Within PBEsol, ordered NiGe0.25Si0.75 [Pm, No. 6] (-1% axial strain in the [010] direction) is found to have a density of states within about 0.2 eV of the Fermi level of 0.285 states/eV per atom, an energy relative to the unstrained cell of 0.542 meV/atom and a uniaxial stress, positive in tension of -1.010 GPa.
Within PBEsol, LaLi6Sc [R-3m, No. 166] is found to have a density of states within about 0.2 eV of the Fermi level of 1.280 states/eV per atom.